First-principles data

r2SCAN meta-GGA gives MoZr2GaN5 (space group P1) an energy relative to competing phases of 45 meV atom⁻¹.
r2SCAN+rVV10 predicts that InSn3Sb (space group C2/m) has an energy relative to competing phases of 59 meV atom⁻¹ and an electronic density of states at the Fermi level N(E_F) of 0.01 per eV per atom.
r2SCAN+rVV10 gives BeMn6Nb6Ge5 (space group P-62m) an energy relative to competing phases of -10 meV atom⁻¹ and an electronic density of states at the Fermi level N(E_F) of 0.22 per eV per atom.
r2SCAN+rVV10 gives PdAs2S4 (space group P2_1/c) an energy relative to competing phases of 7 meV atom⁻¹.
r2SCAN meta-GGA gives Li2GeIrO6 (space group Pnn2) an energy relative to competing phases of 49 meV atom⁻¹.
r2SCAN meta-GGA predicts that GaPdMn (space group I4mm) has an energy relative to competing phases of 67 meV atom⁻¹ and an electronic density of states at the Fermi level N(E_F) of 0.26 per eV per atom.
r2SCAN+rVV10 gives HgAlSiSb3 (space group Pm) an energy relative to competing phases of 55 meV atom⁻¹, a cohesion energy of 2.97 eV/atom and an electronic density of states at the Fermi level N(E_F) of 0.13 per eV per atom.
r2SCAN+rVV10 predicts that MoAgRbS4 (space group I-4) has an energy relative to competing phases of 61 meV atom⁻¹.
r2SCAN meta-GGA gives MoZn2SiN4 (space group Pc) an energy relative to competing phases of 50 meV atom⁻¹.
r2SCAN meta-GGA predicts that ZnCu2FeCa2As4 (space group P3m1) has an energy relative to competing phases of 47 meV atom⁻¹, a cohesion energy of 3.57 eV/atom and an electronic density of states at the Fermi level N(E_F) of 0.28 per eV per atom.
r2SCAN+U gives Cr2MnMgGd4O12 (space group P-1) an energy relative to competing phases of 20 meV atom⁻¹.
r2SCAN meta-GGA gives Mn7Mg (space group Im-3m) an energy relative to competing phases of 37 meV atom⁻¹ and an electronic density of states at the Fermi level N(E_F) of 0.62 per eV per atom.